formula; symmetry; case; observed; functional; remark; result
Co3Fe2Ge; P-3m1, no. 164; j: 0.3, double counting: fixed, bands: r2scan, kelvin: 600; -; r2SCAN+DMFT at 600 K with J = 0.3 eV and a fixed double counting; -; "relative change in resistivity for a tenfold reduction in the assumed scattering rate 29 %; electronic thermal conductivity κ_e in the paramagnetic state at 600 K from DMFT 20.4 W/(m K)"
Ni7SbAs2; P63cm, no. 185; element: Sb; -; r2SCAN+rVV10, harmonic; -; "lowest Γ-point optical phonon frequency (r2SCAN, negative if imaginary) 33 1/cm; largest vibrational wavenumber at the Brillouin-zone centre (r2SCAN, LO shift omitted) 310 1/cm; r2SCAN minimum phonon frequency ω_min over cell-doubling modes (< 0 if imaginary) 22 1/cm; most negative vibrational frequency with the r2SCAN meta-GGA (0 if all frequencies are real) 0 1/cm; highest frequency in the r²SCAN phonon dispersion 311 1/cm; first moment of the normalized r2SCAN phonon density of states 169 1/cm"
thortveitite-type Ca2As2O7; C2/m, no. 12; -; -; HSE; -; "hole Fermi surface complexity factor (HSE06) 2.5; smallest eigenvalue of the HSE06 hole effective mass tensor 2.09 m_e; m_h* in the heaviest direction (HSE06) 4.01 m_e; HSE06 minimum direct VB1–VB2 splitting near the VBM 0.04 eV; assured valence-band Fermi surface complexity factor N_v*K* from HSE06 1.2; assured hole density-of-states effective mass (HSE06) 3.04 m_e"
gamma-CuBr; F-43m, no. 216; (331) surface; -; r²SCAN; may be polar; surface energy 0.1 J m⁻²
FeNi2SbO6; R3, no. 146; -; -; HSE06, on the structure from r2SCAN+U; -; ion-clamped dielectric constant 4.75
sulvanite Cu3NbS4; P-43m; -; -; full matrix elements in PBEsol, on HSE06's bands; -; hole mobility calculated with full matrix elements 150 cm² V⁻¹ s⁻¹
SnPb3Zr5; P63/mcm, no. 193; -; -; r²SCAN; -; net spin moment 0.0 μB per atom
CdAu3; Pm-3m, no. 221; -; -; r²SCAN; -; incompressibility 132 GPa
W7Ta; P4/mmm, no. 123; -; -; r²SCAN; -; "spectral width of the hyperbolic region 0.00 eV; metric chroma (C*) 3; L* 78.7; a* (CIE 1976 L*a*b*) 2; b* 2; lowest principal plasma energy 6.31 eV"
GaAuZnS3; Cm, no. 8; (001) surface; -; r2SCAN+rVV10; -; surface energy 0.4 J m⁻²
Ruddlesden-Popper Ba2SnO4; I4/mmm; -; Ba2SnO4 (I4/mmm): density 6.4 g/cm³ (nanostructure, experimental, nanocrystalline powder, hydrostatic in toluene); r²SCAN; -; "crystallographic density D_x 6.59 g/cc; energy relative to competing phases -31 meV per atom; cohesive energy 5.26 eV per atom"
CdMg3S4; P-43m, no. 215; (331) surface; -; r2SCAN+rVV10; -; surface energy 0.9 J m⁻²
NbBr4; C2/m, no. 12; -; -; r2SCAN+rVV10; -; E_f -1.1 eV per atom
Cd5SeS4; R3m, no. 160; -; -; derived from AMSET without the carriers' screening of phonons (r2SCAN's bands fitted to HSE06's, with spin-orbit coupling), and from the phonons' Boltzmann equation (r2SCAN); -; dimensionless figure of merit at 900 K, optimised over electron concentration, with the phonon thermal conductivity scaled from 300 K 0.19
InSbS3; P21/m, no. 11; -; -; r2SCAN+rVV10; -; "modulus of elasticity in shear 20 GPa; Young's modulus of elasticity 51 GPa"
PrPdH4; Cmcm; -; -; HSE; -; "crystallographic density D_x 6.81 g/cc; energy relative to competing phases -17 meV per atom"
V3B4; Immm; -; -; phonons alone in r2SCAN, at 300 K; -; "conduction-electron mean free path at 300 K calculated with r2SCAN plus any correction for spin-orbit interaction 9.8 nm; intrinsic (phonon-limited) resistivity ρ at 300 K 10.17 μΩ cm"
forsterite (Mg2SiO4); Pnma, no. 62; -; -; HSE; -; "ion-clamped dielectric constant 2.68; min. optical phonon freq. (Γ point) 99 1/cm; ω_max(Γ) with LO–TO splitting 1082 1/cm"
half-Heusler SnPtZr; -; temperature: 300, mass of: Pt, mass: 105.0; -; Boltzmann equation in r2SCAN, with Pt's mass set to 105; -; "wave-like tunneling fraction of the lattice thermal conductivity at 300 K from the Boltzmann transport equation in r2SCAN with the mass of one element altered 0.38 %; four-phonon contribution to the total scattering rate of heat-carrying phonons at 300 K with one element's mass modified (BTE, r2SCAN) 4.8 %; κ-weighted median phonon MFP at 300 K with mass substitution on one element (Boltzmann transport, r2SCAN meta-GGA) 64.9 nm; κ_ph,a (300 K, r2SCAN BTE, modified mass for one atomic species) 18.25 W/(m K); r2SCAN lattice thermal conductivity κ_lat in the b direction at 300 K from the Boltzmann transport equation with one element's mass altered 18.25 W/(m K); c-axis lattice thermal conductivity at 300 K from the Boltzmann transport equation in r2SCAN with the atomic mass of one element altered 18.25 W/(m K)"
SnHfO4; Pmma, no. 51; bands: hse06, direction: fastest, kelvin: 300, field: 300, length: 50, deformation: 0.5; -; ensemble Monte Carlo (on r2SCAN's valleys corrected by HSE06, with an input set by hand); with an input chosen by hand; "mean electron velocity over the first 50 nm of travel (E = 300 kV/cm) 1.69 10⁷ cm/s; Monte Carlo electron mobility along the field 210 cm² V⁻¹ s⁻¹"
Li3Sb; P63/mmc, no. 194; -; -; r2SCAN+rVV10; -; highest principal lattice thermal conductivity (LTC) at 300 K from an r2SCAN phonon BTE calculation 3.14 W/(m K)
Ti3Ge; I-4, no. 82; -; -; r2SCAN, with independent particles; -; "k_film(365 nm) 2.51; film refractive index at 365 nm 2.69"
CaSe; F-43m, no. 216; -; -; at 0 K, r2SCAN; -; "maximum clamped Pockels coefficient r^S 3.05 pm/V; maximum ratio of clamped n³r to the dielectric constant in the field direction 3.54 pm/V; clamped n³r along the optimal direction 21.2 pm/V"
Ti4SiC2; P63/mmc, no. 194; -; -; r²SCAN; -; calculated energy gap 0.0 eV